SiHCl₃ on the unhydroxylated, clean rutile TiO₂(110) slab, coverage 0.87 per nm², reacted: split into SiHCl2 (on O and Ti) and Cl (on Ti), 1 Si-Cl bond opened | RPBE-D3//r²SCAN+rVV10 (remark: not checked against measurements; depends on the slab's thickness; other products may be lower) | reactive adsorption energy from the gas (negative if exothermic) -1.72 eV